Simulation summary

crystal  symmetry  system  functional  modal KE fraction (N neighbour, 1.66 Å from defect B)  fractional contribution of the defect's boron atom to the kinetic energy of the mode  fractional contribution of the defect's nitrogen atom to the kinetic energy of the mode  normalised kinetic energy distribution (KED) weight in the mode for a neighbouring N atom 1.36 Å away from the defect's N  fraction of the mode's kinetic energy on an N atom 1.64 Å from the defect's B (larger fraction of 2 such atoms)  KE(N)/KE(mode) for N at 1.64 Å from defect B (lower ratio of 2 such atoms)
wurtzite GaN  P63mc  B on Ga's site next to interstitial N, charge 0, Cs symmetry, local vibrational mode: the 3rd highest of 10  DFT-r2SCAN  0.28  0.24  0.16  0.08  0.07  0.07